Simulation summary

Task: estimate the r2SCAN+rVV10 on rescaled r2SCAN geometries result for C bound to the Ti vacancy in tetragonal dititanium nitride [P4₂/mnm, tetragonal] (remark: not checked against measurements; the lowest interstitial has a host atom off its site, which may take a high barrier to reach; in the undisturbed crystal it would dissolve less, bind to vacancies much more strongly and perhaps move faster).
Answer: log10 of the vacancy-to-host-atom ratio at which half of the carbon is trapped at 100 °C -2.3, log10 of the vacancy-to-host-atom ratio at which half of the carbon is trapped at 400 °C -1.3 and log10 of the vacancy-to-host-atom ratio at which half of the carbon is trapped at 800 °C -0.8

Task: estimate the HSE06-D3//r2SCAN+rVV10 result for GeH₄ adsorbed on α-quartz SiO₂(0001) with 9.7 × 10¹⁴ geminal silanols per cm² (coverage 0.70 × 10¹⁴ cm⁻², molecular state) (remark: the same calculation in r2SCAN+rVV10 missed its lab check).
Answer: adsorbate binding energy E_b (more negative = stronger binding) -0.23 eV